DFT results

Compound; Case; Method; Remark; Harmonic frequency [1/cm]
clean Si(001)-2×1; "band of the skeletal bend at C bonded to four Si (mixed with the C-Si stretch of SiH3 bonded to C; one mode per cell) at the reacting site after the step SiH4(g) → SiH3* + H* (at the two atoms of one dimer (bare Si and bare C)), 2.4 nm² cell"; r2SCAN+rVV10; "the structure has an imaginary mode, so may not be a minimum; the product may have lower forms"; 746